Calculations on the gas-phase ligand exchange SiHCl3 + SiH4 → SiH2Cl2 + SiH3Cl with transition-state theory with Eckart tunneling on ωB97M-V//ωB97X-D3(BJ) (remark: not checked against measurements) yield a log10 of the reaction probability per collision (100 °C, high-pressure limit) of -30.3, a log10 of the reaction probability per collision (200 °C, high-pressure limit) of -24.6, a log10 of the reaction probability per collision (300 °C, high-pressure limit) of -20.9 and a log10 of the reaction probability per collision (400 °C, high-pressure limit) of -18.3.

Calculations on the gas-phase ligand-exchange reaction Mo(C₂H₅)Cl₃ + Zn(C₂H₅)₂ → Mo(C₂H₅)₂Cl₂ + Zn(C₂H₅)Cl with transition-state theory with Eckart tunneling on ωB97M-V//ωB97X-D3(BJ) (remark: not checked against measurements; overstated, as the saddle lies below the reactants) yield a log10 of the reaction probability per collision (100 °C, high-pressure limit) of -7.2, a log10 of the reaction probability per collision (200 °C, high-pressure limit) of -7.2, a log10 of the reaction probability per collision (300 °C, high-pressure limit) of -7.2 and a log10 of the reaction probability per collision (400 °C, high-pressure limit) of -7.2.